Simulation summary

A sheet of PdTaNbSe6 was studied in DFT (LDA), where its formation energy equals -0.67 eV per atom.
monoclinic GeSiN₂O [Cc, no. 9] was studied in optB88-vdW (remark: doubtful: it includes the strain energy of another functional's geometry), where its formation energy equals -1.18 eV per atom.